DFT results

NbW5 (Cmmm)
functional: DFT (r2SCAN)
reflectivity for light of wavelength 450 nm: 52 %
reflectivity for light of wavelength 550 nm: 55 %
reflectivity for light of wavelength 633 nm: 58 %
reflectivity for light of wavelength 650 nm: 59 %

Ba3Pd4P4 (Pmmm)
functional: DFT (r2SCAN)
ρλ along the worst axis: 39.6 ×10⁻¹⁶ Ω m²

K₂Mg₂Ge₂O₇ (P3̄1m)
functional: DFT (r2SCAN)
energy above the convex hull: 0.0 meV atom⁻¹
cohesion energy: 4.80 eV atom⁻¹
density: 4.02 g/cc

VMo2S4 (C2/c)
functional: DFT (r2SCAN)
elastic stiffness C11: 214 GPa
elastic stiffness C12: 54.1 GPa
elastic stiffness C13: 65.9 GPa
elastic stiffness C22: 221 GPa
elastic stiffness C23: 53.4 GPa
elastic stiffness C33: 148 GPa

Au4In2Sn (R-3m)
functional: DFT (r2SCAN)
ρλ along the worst axis: 13.9 ×10⁻¹⁶ Ω m²

Mg16Al12Ge (Cm)
functional: DFT (r2SCAN)
density of electronic states at εF: 0.36 per eV per atom

Hf3N4 (Fd-3m)
functional: DFT (r2SCAN)
Bader volume averaged over Hf sites: 11.2 Å3
Bader volume averaged over N sites: 14.7 Å3

Ta2V3Rh (P63/mmc)
functional: DFT (r2SCAN)
reflectivity for light of wavelength 450 nm: 61 %
reflectivity for light of wavelength 550 nm: 61 %
reflectivity for light of wavelength 633 nm: 60 %
reflectivity for light of wavelength 650 nm: 60 %

RbGeBr₂F (P2₁/m)
functional: r2SCAN+rVV10
electron density-of-states effective mass: 0.83 mₑ
conduction band effective density of states Nc at 300 K: 1.9e+19 per cm³
energy of the next conduction band above the lowest one: 0.55 eV
hole effective mass: 2.6 mₑ
mh* (DOS): 6.7 mₑ
effective density of states in the valence band at 300 K: 4.3e+20 per cm³

SnBi₂As₃ (I4/mmm)
functional: r2SCAN+rVV10
mean Bader effective charge QB of Sn: 0.72 e
mean Bader effective charge QB of Bi: 0.68 e
mean Bader effective charge QB of As: -0.69 e

CsSbH₂Cl₈ (P1̄)
functional: r2SCAN+rVV10 shifted to the HSE06 gap
photon energy at which the direct absorption coefficient reaches 1 μm⁻¹: 3.56 eV
calculated absorption threshold measured from the band-gap energy: 0.16 eV
photon energy at which the direct absorption coefficient reaches 10 μm⁻¹: 4.00 eV
α at 589 nm (direct transitions only): 0.00 per μm
ideal solar cell efficiency η (thickness L = 0.5 μm, direct absorption): 1.0 %

Sc₃SiC (Cmcm)
functional: DFT (r2SCAN)
real permittivity ε′ at 633 nm: 4.1
absorptive part ε2 of the complex permittivity for 633 nm light: 17